Computed values

clean GaAs(110), reaction GaCH3(g) → GaCH3* (adsorption of a growth species), 1.35 nm² cell by HSE06-D3(BJ)//r²SCAN+rVV10 (remark: not checked against measurements) => adsorption energy Ead (more negative means stronger binding) -1.96 eV
atomic H adsorbate on the Cu(111) slab, hydrogen coverage of 2.0 nm⁻², most stable position by r²SCAN+rVV10 on rescaled rev-vdW-DF2 geometries (remark: the same calculation in rev-vdW-DF2 missed its lab check on pure metals) => hydrogen adsorption energy E_ads referenced to gas-phase 1/2 H2 (negative values are exothermic) -0.35 eV
AlMe3 adsorbed on amorphous Al2O3 with 7.2 OH per nm², non-dissociative adsorption, θ = 0.90 nm⁻² by r²SCAN+rVV10 (remark: not checked against measurements; one small patch, and a learned potential made the glass; the surface is metastable, as it has a lower form; at best metastable, as a reacted form is lower in r2SCAN+rVV10; a bond of the surface opens) => E(adsorbate/surface) − E(surface) − ½E(Al2Me6) -1.34 eV
adsorbed B atom on CoSi2(111) with Si termination, boron coverage of 2.0 nm⁻², most stable position by BEEF-vdW on rescaled rev-vdW-DF2 geometries (remark: the same calculation in rev-vdW-DF2 missed its lab check on pure metals; the thin clean slab is slightly more stable with its upper planes slid) => B adsorbate formation energy relative to BH3(g) less 3/2 H2(g) (negative means exothermic) 0.06 eV
BH3 adsorbed on OH-terminated amorphous HfO2 (6.7 OH nm⁻²), non-dissociative adsorption, θ = 0.84 nm⁻² by ωB97M-V//r²SCAN+rVV10 (remark: not checked against measurements; one small patch, and a learned potential made the glass) => Ead referenced to 0.5 B2H6 -0.88 eV
adsorbed AlCl3 on TMS-capped α-cristobalite SiO2(101), 2.4 O-TMS/nm² and 2.4 OH/nm², non-dissociative adsorption, θ = 0.61 nm⁻² by RPBE-D3//r²SCAN+rVV10 (remark: not checked against measurements; distant slab atoms move, so it may depend on the cell's size; one of several forms of this termination) => Ead referenced to 0.5 Al2Cl6 -0.62 eV
atomic Cl adsorbate on the Rh(100) slab, chlorine coverage of 1.7 nm⁻², most stable position by rev-vdW-DF2 (remark: this method missed its lab check on pure metals) => adsorption energy (Cl taken from gaseous HCl minus ½ H2, negative if exothermic) -1.57 eV
F* on Al/Ni-terminated NiAl(110), fluorine coverage of 1.4 nm⁻², most stable position by rev-vdW-DF2 (remark: this method missed its lab check on pure metals; has an imaginary mode, so a lower structure may lie near) => adsorption energy (F taken from gaseous HF minus ½ H2, negative if exothermic) -1.03 eV
AlCl3 adsorbed on monolayer WSe2 (freestanding), non-dissociative adsorption, θ = 0.66 nm⁻² by r²SCAN+rVV10 (remark: not checked against measurements) => Ead referenced to 0.5 Al2Cl6 -0.04 eV
clean GaN(000-1)-(2×2) with Ga adatoms, reaction GaH(g) → GaH* (adsorption of a growth species), 1.05 nm² supercell by HSE06-D3(BJ)//r²SCAN+rVV10 (remark: not checked against measurements; a bond of the slab itself opens; includes a rearrangement of the surface) => adsorption energy Ead (more negative means stronger binding) -3.58 eV
AlCl3 on clean α-MoO3(010), non-dissociative adsorption, θ = 0.77 nm⁻² by rev-vdW-DF2//r²SCAN+rVV10 (remark: not checked against measurements) => Ead referenced to 0.5 Al2Cl6 -0.26 eV
hydroxylated bixbyite Y2O3(111) (3.1 bridging OH per nm²) with adsorbed AlCl3, non-dissociative adsorption, θ = 0.52 nm⁻² by HSE06-D3//r²SCAN+rVV10 (remark: not checked against measurements) => Ead referenced to 0.5 Al2Cl6 -3.64 eV